First-principles data

CaTiP2O8 in C2/m, #12, under biaxial strain of +3.6% in the (100) plane, other dimensions fixed / HSE06 hybrid DFT / calculated bandgap 3.94 eV
GaB2As3 in P63mc, #186, +1% (0001) biaxial strain / HSE06 hybrid DFT / calculated bandgap 0.70 eV
TaNb2MoC4 in P1, P1 order / r²SCAN+SOC (remark: doubtful: the cells may differ in a second way, such as a distortion that only some of them made, so their differences needn't come from the stated change) / near-Fermi-level density of states (DOS, window half-width ≈ 0.4 eV) 0.284 states/eV per atom
C10H6F2AuI4N2 in P-1 / r²SCAN+D3(BJ) / E_form -0.09 eV/atom
SrAg2Ga3 in P6/mmm, #191 / PET-OMat-S (machine-learned potential) / B0 57 GPa
La2HfScGa4 in P4/mmm, #123 / PET-OMAD-S (machine-learned potential) / stiffness matrix element C11 119.7 GPa / stiffness matrix element C12 22.50 GPa / stiffness matrix element C13 75.54 GPa / stiffness matrix element C33 93.60 GPa / stiffness matrix element C44 44.70 GPa
WCo2Ni2Al5 in R3m, #160 / PET-OMat-S (machine-learned potential) / lowest Γ-point phonon frequency excluding acoustic modes (imaginary reported as negative) 97.33 cm^-1
Y3PdAg2 in P4/mmm / WC / near-Fermi-level density of states (DOS, window half-width ≈ 0.2 eV) 0.789 states/eV per atom
Zr3Pd3Al2Ga in Ama2, #40 / r2SCAN meta-GGA / mean atomic volume 17.6 Å³ per atom
UH2O4 in Cmce, #64 / DSH / calculated bandgap 5.96 eV
MgNiZn10 in Imm2, #44 / r2SCAN meta-GGA / density 7.303 g cm⁻³ / mean nearest-neighbor separation 2.577 Å / unit-cell edge length a 8.239 Å / unit cell dimension b 8.543 Å / lattice parameter c 4.760 Å / average of the 12 shortest interatomic distances from the Mg site 2.763 Å
WRu2Pt in Amm2, #38, -3% (001) biaxial strain / WC / near-Fermi-level density of states (DOS, window half-width ≈ 0.2 eV) 0.736 states/eV per atom